Calculated properties

r2SCAN+rVV10 predicts that wolframite-type TaScO4 has a net moment of 0.00 μB per atom.
r2SCAN+rVV10 predicts that monoclinic Hg2SiF5 [Cm] has a net moment of 0.00 μB per atom.
DFT (r2SCAN) predicts that cubic Co4MnHf [F-43m] has a net moment of 1.58 μB per atom.
HSEsol gives spinel In2ZnO4 a net moment of 0.00 μB per atom.
DFT (r2SCAN) predicts that tetragonal Al5NbTi2 [P4/mmm] (remark: the magnetic order is undecided) has a net moment of 0.04 μB per atom.
r2SCAN+rVV10 predicts that orthorhombic PtCs2Te2 [Immm] has a net moment of 0.00 μB per atom.
DFT (r2SCAN) gives AgCu2AsTe4 [I-42m] a net moment of 0.00 μB per atom.
r2SCAN+U predicts that monoclinic Fe5SiO8 [P21/c] has a net moment of 0.00 μB per atom.
DFT (r2SCAN) gives Sr3Si9B36C [R3m] a net moment of 0.00 μB per atom.
DFT (r2SCAN) gives CaTe3O8 [P42/m] a net moment of 0.00 μB per atom.
DFT (r2SCAN) predicts that cubic InAg [Pm-3m] has a net moment of 0.00 μB per atom.
optB86b-vdW gives rhombohedral RhSr2Ge [R3m] a net moment of 0.00 μB per atom.
r2SCAN+rVV10 predicts that orthorhombic La2S3 [Pnma] has a net moment of 0.00 μB per atom.
r2SCAN+U gives monoclinic Cr2Fe5Li5O12 [C2] a net moment of 0.00 μB per atom.
DFT (r2SCAN) gives tetragonal Mo7V [P4/mmm] a net moment of 0.00 μB per atom.
DFT (r2SCAN) predicts that monoclinic Bi3PbBa4O12 [C2/m] has a net moment of 0.00 μB per atom.